First-principles data

decomposition of surface-bound CH2CCHC to surface-bound CHCCHC and hydrogen adatom on Ru(0001) | rev-vdW-DF2 (remark: not checked against measurements) | reaction energy with each species adsorbed separately: -0.27 eV